{"compound": "rhombohedral La2IrTe", "space_group": "R3m", "method": "r2SCAN+rVV10", "mean Bader basin volume (La) [Å³]": 23.2, "mean Bader basin volume (Ir) [Å³]": 32.7, "mean Bader basin volume (Te) [Å³]": 41.5}